[B2GP-PLYP-D3(BJ)//ωB97X-D3(BJ)] gas-phase dissociative electron attachment e⁻ + GeH3(OMe) → GeH3⁻ + OCH3 (remark: not checked against measurements): Eth (thermochemical, 0 K) = 2.23 eV